{"formula": "wurtzite AlN", "sg": "P63mc, No. 186", "case": "Cd(Al), charge 0, spin 1/2, about C3v symmetry, nucleus: Al with 4 N at 1.89 to 1.90 Å, 2.8 Å from the atom with the most spin", "xc": "DFT-HSE06", "²⁷Al quadrupolar coupling constant [MHz]": 1.39, "η": 0.00, "Voronoi atomic spin population ρ [electrons]": -0.003, "s-projected spin magnetization within the atom's PAW sphere [electrons]": 0.001, "p-orbital spin population in the atom's PAW sphere [electrons]": -0.002, "d contribution to the site's PAW-sphere spin magnetisation [electrons]": -0.001}